Simulation summary

Calculations on amorphous La79Zr21 oxide with r2SCAN+rVV10 (remark: a learned potential made the glass) yield a mean Born charge (La) of 4.09 e, a mean Born charge (O) of -2.64 e and a mean Born charge (Zr) of 4.79 e.
Calculations on amorphous Nb0.58Si0.19Ti0.16Ge0.07O2.29 with r2SCAN+rVV10 (remark: a learned potential made the glass) yield a density of 3.797 g/cm³, a Young's modulus of 72.975 GPa, a mean coordination of the cations of 5.032, a mean bond length of 1.878 Å and a formation energy of -2.843 eV/atom.
Calculations on amorphous Al47Si35Ti11Ba7 oxide with r2SCAN+rVV10 (remark: a learned potential made the glass; this method failed its lab check; its conductivities tend to be low) yield a Allen-Feldman thermal conductivity (600 K) of 1.14 W/(m K).
Calculations on amorphous La0.49Hf0.31Al0.2O1.66 with r2SCAN+rVV10 (remark: a learned potential made the glass; this method failed its lab check; its conductivities tend to be low) yield a Allen-Feldman thermal conductivity at 300 K of 0.743 W/(m K) and a thermal diffusivity at 300 K of 0.331 mm²/s.